When the (110) surface plane of tetragonal RuPt5 (P4/mmm) (5.8 Å film) is calculated with GGA-PBEsol, the surface energy σ is 2.44 J/m^2.
When Al replacing In (AlIn) in tetragonal Ca2IrInN (P4/mmm) (1 in 6) is calculated with GGA-PBEsol, the density of states N(E) averaged over approximately EF ± 0.4 eV is 0.441 states/eV per atom.
When the (110) surface of Cs2MnCl6 (Fm-3m) (14.3 Å film) is calculated with SevenNet-0 (machine-learned potential), the surface energy σ is 0.10 J/m^2.
We ran HSEsol on the (100) surface plane of orthorhombic Zr3SiN (Cmcm) (5.1 Å film) (remark: doubtful: it includes the strain energy of another functional's geometry) and found that its surface energy σ is 2.55 J/m^2.
When a neutral In vacancy (site 1 of 2) in KScIn2Br6 (R3) (30-atom cell, from the pure elements) is calculated with PET-OMat-S (machine-learned potential), the defect formation enthalpy ΔHf is 1.03 eV.
When Rb substituting for K in K2Te3 (Pnma) (1 in 24) is calculated with r2SCAN+rVV10 (remark: doubtful: it includes the strain energy of another functional's geometry), the ΔE_sub is -0.03 eV.
We ran GGA-PBEsol on the (001) surface plane of monoclinic FePTe (P2_1/c) (5.5 Å film) and found that its electron work function is 4.45 eV.
When cubic BaSnF6 (Fm-3m) is calculated with HSE, the computed largest spacing between adjacent energy levels near the Fermi level is 8.130 eV and the computed HOMO-LUMO energy gap ΔEHL is 8.130 eV.
We ran r2SCAN+SOC on tetragonal ordered LaRuSn0.5Si0.5 (P4mm) and found that its density of states N(E) averaged over approximately EF ± 0.4 eV is 0.688 states/eV per atom.
When monoclinic V3NiIr2 (C2/m) is calculated with GGA-PBEsol, the E_form is -0.43 eV per atom.
When a neutral F vacancy (VF) in orthorhombic CaH2F4 (Fddd) (28-atom cell) is calculated with r2SCAN+D4, the net spin magnetic moment per cell is 1 μB and the maximum spin magnetic moment on a single atom is 0.336 μB.
When a neutral Bi vacancy (VBi) in rhombohedral Bi2AsSe (R-3m) (28-atom cell, from the pure elements) is calculated with LAK (remark: doubtful: it includes the strain energy of another functional's geometry), the defect formation enthalpy ΔHf is -1.53 eV.
We ran r2SCAN+SOC on the (100) surface plane of monoclinic Pt2GeSi2 (P2_1/m) (11.9 Å film) and found that its density of states N(E) averaged over approximately EF ± 0.2 eV is 0.396 states/eV per atom.
When a neutral Sb vacancy (site 2 of 2) in La5PSb4 (I4/mmm) (30-atom cell, from the pure elements) is calculated with r²SCAN, the defect formation enthalpy ΔHf is 3.44 eV.
We ran EAM (force field) on the (110) surface plane of tetragonal Pd2AuCu3 (P4/mmm) (6.4 Å film) and found that its surface energy σ is 1.43 J/m^2.
We ran HSE on a neutral Na-on-Ru antisite (NaRu) in monoclinic NaSr2RuO6 (P2_1/c) (40-atom cell, from the pure elements) (remark: doubtful: it includes the strain energy of another functional's geometry) and found that its defect formation enthalpy ΔHf is 8.90 eV.